DFT results

An In atom (neighbours O at 2.10, 2.16, 2.22, 2.23, 2.24 and 2.27 Å; nearest metal Zn at 3.10 Å; 5.0 Å from the defect) at an O vacancy (charge +1; the missing O was bonded to 2 In, 1 Ga and 1 Zn; nearest metals Ga at 1.9 Å, Zn at 2.0 Å, In at 2.2 Å, In at 2.3 Å and Ga at 3.7 Å) in amorphous InGaZnO4 (cooled at 270 K/ps) was studied in LAK on r²SCAN geometries (remark: a learned potential made the glass; it may ionize in a larger cell; this form is never the stable one in HSE06), where its atomic s spin population ρs in the PAW sphere equals 0.007 electrons, its p-orbital spin population in the atom's PAW sphere equals 0.003 electrons and its d-orbital spin population in the atom's PAW sphere equals 0.001 electrons.